Within r²SCAN, SnHfSi2O8 (space group Cmmm) is found to have a min. optical phonon freq. at Γ (imag. as negative) of 91.45 cm^-1.
HfTiS4 (space group P-3m1) ((0001) biaxial strain, ε = +1%) was studied in PET-OMat-S+D3(BJ) (machine-learned potential), where its min. optical phonon freq. at Γ (imag. as negative) equals -41.37 cm^-1.
Within MACE-MPA-0 (machine-learned potential), Zr5C2N3 (space group R-3m) is found to have a min. optical phonon freq. at Γ (imag. as negative) of 99.29 cm^-1.
ScGaSi2O7 (space group C2) was studied in MACE-MPA-0 (machine-learned potential), where its min. optical phonon freq. at Γ (imag. as negative) equals 142.0 cm^-1.
Within r²SCAN+D3(BJ), BSbO4 (space group I4_1/amd) is found to have a min. optical phonon freq. at Γ (imag. as negative) of 148.5 cm^-1, an average high-frequency dielectric constant of 4.117, a static refractive index n(0) averaged over directions of 2.029 and an optical anisotropy Δn (ne − no) of -0.021.
TiSiC2 (space group R3m) (uniaxial [0001] strain of +0.8%) was studied in r²SCAN+D3(BJ)-ATM, where its min. optical phonon freq. at Γ (imag. as negative) equals 178.2 cm^-1.
BaZnVO4 (space group I4mm) was studied in CHGNet 0.3.0 (machine-learned potential), where its min. optical phonon freq. at Γ (imag. as negative) equals 48.89 cm^-1.
Within r²SCAN, YHF (space group F-43m) (P = 8 GPa) is found to have a min. optical phonon freq. at Γ (imag. as negative) of 345.6 cm^-1.
Within GGA-PBEsol, matlockite (PbFCl) (space group P4/nmm) (at 2 GPa) is found to have a min. optical phonon freq. at Γ (imag. as negative) of 51.59 cm^-1, an average high-frequency dielectric constant of 4.892, a static refractive index n(0) averaged over directions of 2.212 and an optical anisotropy Δn (ne − no) of -0.135. Experimentally, PbFCl (P4/nmm) at ambient pressure has a refractive index of 2.15 (single crystal, at 420 nm).
NaZn2Al2 (space group I4/mmm) was studied in LDA, where its min. optical phonon freq. at Γ (imag. as negative) equals 112.3 cm^-1.
Within GFN1-xTB (tight binding), rock-salt TiN (space group Fm-3m) (+2% uniaxial strain along [001], other dimensions held) is found to have a min. optical phonon freq. at Γ (imag. as negative) of 235.4 cm^-1.
CuAgCl2 (space group P-4m2) was studied in GGA-PBEsol, where its min. optical phonon freq. at Γ (imag. as negative) equals 24.55 cm^-1.
Within MACE-MPA-0 (machine-learned potential), MgNb2 (space group P6_3/mmc) is found to have a min. optical phonon freq. at Γ (imag. as negative) of -39.22 cm^-1.
Ga2TeSe (space group R3m) was studied in r²SCAN+D3(BJ), where its min. optical phonon freq. at Γ (imag. as negative) equals 57.23 cm^-1.
Within r²SCAN, cubic ZrO2 (space group Fm-3m) (P = 8 GPa) is found to have a min. optical phonon freq. at Γ (imag. as negative) of 274.9 cm^-1.
Al3P2As (space group P3m1) (uniaxial [0001] strain of -0.75%) was studied in GFN1-xTB (tight binding), where its min. optical phonon freq. at Γ (imag. as negative) equals 59.88 cm^-1.